Computed values

Compound & Space group & System & Method & Remark & Result \\
\hline
rhombohedral GeTe (germanium telluride) & R3m & polar rhombohedral structure, in hydrostatic tension & r2SCAN meta-GGA & - & volume change (at 5% mean linear strain) 14.9 %; volume change (at 6% mean linear strain) 17.5 % \\
Ru (ruthenium) & P6$_{3}$/mmc & ordered alloy with Re substituting for 1 of 16 Ru atoms, neutral Ru$_{15}$Re supercell, space group P$\bar{6}$m2, uniaxial tension along [0001], all other stress components relaxed & r2SCAN meta-GGA & - & volume change (at 10.5% tensile strain) 6.7 %; volume change (at 11.1% tensile strain) 7.0 %; volume change (at 11.4% tensile strain) 7.2 %; volume change (at 11.8% tensile strain) 7.4 %; volume change (at 12.5% tensile strain) 7.8 %; volume change (at 15% tensile strain) 9.2 % \\
trigonal SnS$_{2}$ (tin disulfide) & P$\bar{3}$m1 & 1T polytype, shearing of (0001) planes in the [$\bar{1}$100] direction, other stresses allowed to relax & r2SCAN+rVV10 & the indices depend on the axes' setting, which may be turned 180° about c from the usual one & volume change (at 1.4% shear strain) 0.0 %; volume change (at 3.5% shear strain) 0.3 %; volume change (at 7% shear strain) 1.2 %; volume change (at 8.8% shear strain) 1.8 %; volume change (at 10.5% shear strain) 2.6 %; volume change (at 12.2% shear strain) 3.5 % \\
ZrN & Fm-3m & in tension along [111], other stresses relaxed & r2SCAN meta-GGA & past the first instability in r2SCAN & volume change (at 20% tensile strain) 11.3 %; volume change (at 22.5% tensile strain) 13.2 %; volume change (at 25% tensile strain) 15.2 %; volume change (at 27.5% tensile strain) 17.3 %; volume change (at 30% tensile strain) 19.5 %; volume change (at 32.5% tensile strain) 21.6 % \\
AlN (aluminum nitride) & P6$_{3}$mc & ordered alloy with Sb substituting for 1 of 8 N atoms, wurtzite phase, neutral Al$_{8}$N$_{7}$Sb cell with P3m1 symmetry, sheared on the (10$\bar{1}$0) plane in the [$\bar{1}$2$\bar{1}$0] direction, all other stresses relaxed to zero & r2SCAN meta-GGA & - & volume change (at 1.4% shear strain) 0.0 %; volume change (at 3.5% shear strain) 0.0 %; volume change (at 7% shear strain) -0.1 %; volume change (at 10.5% shear strain) -0.2 %; volume change (at 14% shear strain) -0.5 %; volume change (at 17.5% shear strain) -0.8 % \\
BN & P63/mmc & layered hexagonal structure, in tension along [2-1-10], other stresses relaxed & r2SCAN+rVV10 & past the first instability in r2SCAN+rVV10 & volume change (at 40% tensile strain) 13.3 % \\
tetragonal MgF$_{2}$ (magnesium fluoride) & P4$_{2}$/mnm & rutile type, shear system (110)[001], other stress components held at zero & r2SCAN meta-GGA & - & volume change (at 21% shear strain) 0.8 %; volume change (at 24.5% shear strain) 1.2 %; volume change (at 28% shear strain) 1.7 % \\
BP & F-43m & in tension along [100], other stresses relaxed & r2SCAN meta-GGA & - & volume change (at 1% tensile strain) 0.7 %; volume change (at 2.5% tensile strain) 1.7 %; volume change (at 5% tensile strain) 3.6 %; volume change (at 7.5% tensile strain) 5.6 %; volume change (at 10% tensile strain) 7.7 %; volume change (at 12.5% tensile strain) 9.9 % \\